Crystal & Space group & Theory & Result \\
\hline
RbPHS3 & C2/m & r²SCAN & electrons per atom (filled shells, Rb 4p) 6.0; band centre from the valence band top (filled shells, Rb 4p) -10.02 eV; electrons per atom (filled shells, P 3p) 2.9; electrons per atom (filled shells, H 1s) 0.6; band centre from the valence band top (filled shells, H 1s) -5.84 eV; electrons per atom (filled shells, S 3p) 4.7 \\
NaIr2Ga2 & P4/mbm & r²SCAN & electrons per atom (filled shells, Ir 5d) 8.2; band centre from the Fermi level (filled shells, Ir 5d) -2.36 eV; electrons per atom (filled shells, Ga 4s) 1.1; band centre from the Fermi level (filled shells, Ga 4s) -7.18 eV; electrons per atom (filled shells, Ga 4p) 2.2; band centre from the Fermi level (filled shells, Ga 4p) -3.79 eV \\
Zr3Au4Zn2 & C2/m & r²SCAN & electrons per atom (filled shells, Zr 4d) 3.3; band centre from the Fermi level (filled shells, Zr 4d) -2.26 eV; electrons per atom (filled shells, Au 5d) 9.6; band centre from the Fermi level (filled shells, Au 5d) -5.22 eV; electrons per atom (filled shells, Zn 3d) 9.9; band centre from the Fermi level (filled shells, Zn 3d) -7.61 eV \\
RbLi2Ga2(BO3)3 & P2/c & r²SCAN & electrons per atom (filled shells, Rb 4p) 6.0; band centre from the valence band top (filled shells, Rb 4p) -8.70 eV; electrons per atom (filled shells, Ga 4s) 0.5; band centre from the valence band top (filled shells, Ga 4s) -6.59 eV; electrons per atom (filled shells, Ga 4p) 0.8; band centre from the valence band top (filled shells, Ga 4p) -4.28 eV \\
Sc2Mg2Pd3 & R-3m & r²SCAN & electrons per atom (filled shells, Sc 3d) 1.8; band centre from the Fermi level (filled shells, Sc 3d) -2.27 eV; electrons per atom (filled shells, Pd 4d) 9.4; band centre from the Fermi level (filled shells, Pd 4d) -3.56 eV \\
C21H14BrClN2 & P-1 & r2SCAN+rVV10 & electrons per atom (filled shells, Br 4p) 5.0; band centre from the valence band top (filled shells, Br 4p) -2.66 eV; electrons per atom (filled shells, Cl 3p) 5.1; band centre from the valence band top (filled shells, Cl 3p) -3.31 eV \\
Zr6Pb2O & P4/mnc & r²SCAN & electrons per atom (filled shells, Zr 4d) 3.1; band centre from the Fermi level (filled shells, Zr 4d) -1.57 eV; electrons per atom (filled shells, Pb 6s) 1.4; band centre from the Fermi level (filled shells, Pb 6s) -9.56 eV; electrons per atom (filled shells, Pb 6p) 3.0; band centre from the Fermi level (filled shells, Pb 6p) -3.03 eV \\
RbCu3S2 & C2/m & r²SCAN & electrons per atom (filled shells, Rb 4p) 6.0; band centre from the valence band top (filled shells, Rb 4p) -12.10 eV; electrons per atom (filled shells, Cu 3d) 9.8; band centre from the valence band top (filled shells, Cu 3d) -2.59 eV; electrons per atom (filled shells, S 3p) 5.1; band centre from the valence band top (filled shells, S 3p) -4.19 eV \\
Sr2Fe3Sb(PO4)6 & R3 & r2SCAN+U & electrons per atom (filled shells, P 3p) 1.0; band centre from the valence band top (filled shells, P 3p) -5.14 eV; electrons per atom (filled shells, O 2p) 5.1; band centre from the valence band top (filled shells, O 2p) -2.95 eV \\
ordered Pt3Sn0.5Ge0.5 & P4/mmm & r²SCAN & electrons per atom (filled shells, Pt 5d) 9.0; band centre from the Fermi level (filled shells, Pt 5d) -3.66 eV; electrons per atom (filled shells, Sn 5s) 1.4; band centre from the Fermi level (filled shells, Sn 5s) -8.50 eV; electrons per atom (filled shells, Sn 5p) 2.4; band centre from the Fermi level (filled shells, Sn 5p) -5.69 eV \\
Ti2Pd3 & C2/m & r²SCAN & electrons per atom (filled shells, Ti 3d) 2.8; band centre from the Fermi level (filled shells, Ti 3d) -2.06 eV; electrons per atom (filled shells, Pd 4d) 9.2; band centre from the Fermi level (filled shells, Pd 4d) -3.66 eV \\
ScPd12In3 & P4/mmm & r²SCAN & electrons per atom (filled shells, Sc 3d) 1.7; band centre from the Fermi level (filled shells, Sc 3d) -2.46 eV; electrons per atom (filled shells, Pd 4d) 9.3; band centre from the Fermi level (filled shells, Pd 4d) -2.52 eV; electrons per atom (filled shells, In 5s) 1.1; band centre from the Fermi level (filled shells, In 5s) -5.83 eV \\
La2MgNi4Sn3 & P-4m2 & r²SCAN & electrons per atom (filled shells, La 5d) 2.3; band centre from the Fermi level (filled shells, La 5d) -2.23 eV; electrons per atom (filled shells, La 4f) 0.2; band centre from the Fermi level (filled shells, La 4f) -1.54 eV; electrons per atom (filled shells, Ni 3d) 9.0; band centre from the Fermi level (filled shells, Ni 3d) -1.62 eV \\
K2PaUTe4 & P2/m & r2SCAN+rVV10 & electrons per atom (filled shells, K 3p) 6.0; band centre from the Fermi level (filled shells, K 3p) -15.23 eV; electrons per atom (filled shells, Pa 6d) 2.5; electrons per atom (filled shells, Pa 5f) 1.9; band centre from the Fermi level (filled shells, Pa 5f) -0.78 eV; electrons per atom (filled shells, U 6d) 2.2 \\
YbZn2P2 & P-3m1 & r²SCAN & electrons per atom (filled shells, Yb 5d) 2.0; electrons per atom (filled shells, Yb 4f) 13.8; band centre from the Fermi level (filled shells, Yb 4f) -0.28 eV; electrons per atom (filled shells, Zn 3d) 10; band centre from the Fermi level (filled shells, Zn 3d) -8.38 eV; electrons per atom (filled shells, P 3p) 4.4 \\
CuPdTeO6 & C2/c & r2SCAN+U & electrons per atom (filled shells, Te 5p) 1.2; band centre from the valence band top (filled shells, Te 5p) -5.92 eV; electrons per atom (filled shells, O 2p) 4.9; band centre from the valence band top (filled shells, O 2p) -3.25 eV \\
Ba6Ag2AuI3 & C2/m & r2SCAN+rVV10 & electrons per atom (filled shells, I 5p) 5.8; band centre from the Fermi level (filled shells, I 5p) -4.97 eV \\
SnO & Pca2_1 & r2SCAN+rVV10 & electrons per atom (filled shells, Sn 5s) 1.5; band centre from the valence band top (filled shells, Sn 5s) -4.76 eV; electrons per atom (filled shells, Sn 5p) 1.3; band centre from the valence band top (filled shells, Sn 5p) -3.36 eV; electrons per atom (filled shells, O 2p) 5.0; band centre from the valence band top (filled shells, O 2p) -4.12 eV \\
AgAuTe2 & Immm & r2SCAN+rVV10 & electrons per atom (filled shells, Te 5p) 4.3; band centre from the Fermi level (filled shells, Te 5p) -3.27 eV \\
Ca3Te2Se & P-3m1 & r2SCAN+rVV10 & electrons per atom (filled shells, Te 5s) 1.8; band centre from the valence band top (filled shells, Te 5s) -10.10 eV; electrons per atom (filled shells, Te 5p) 5.4; band centre from the valence band top (filled shells, Te 5p) -1.64 eV; electrons per atom (filled shells, Se 4p) 5.4; band centre from the valence band top (filled shells, Se 4p) -2.21 eV \\
Bi2ZnO4 & C2/m & r2SCAN+rVV10 & electrons per atom (filled shells, O 2p) 5.1; band centre from the valence band top (filled shells, O 2p) -2.93 eV \\
Mg2ZrAg3 & P4/mmm & r²SCAN & electrons per atom (filled shells, Zr 4d) 3.2; band centre from the Fermi level (filled shells, Zr 4d) -1.65 eV; electrons per atom (filled shells, Ag 4d) 9.8; band centre from the Fermi level (filled shells, Ag 4d) -5.27 eV \\
Mg2Pd5Pt & Pbam & r²SCAN & electrons per atom (filled shells, Pd 4d) 9.4; band centre from the Fermi level (filled shells, Pd 4d) -2.66 eV; electrons per atom (filled shells, Pt 5d) 9.2; band centre from the Fermi level (filled shells, Pt 5d) -2.94 eV \\
AgS2IO8 & C2/m & r2SCAN+rVV10 & electrons per atom (filled shells, Ag 4d) 9.9; band centre from the valence band top (filled shells, Ag 4d) -1.08 eV; electrons per atom (filled shells, S 3p) 1.2; band centre from the valence band top (filled shells, S 3p) -7.36 eV; electrons per atom (filled shells, I 5p) 3.3; band centre from the valence band top (filled shells, I 5p) -4.09 eV \\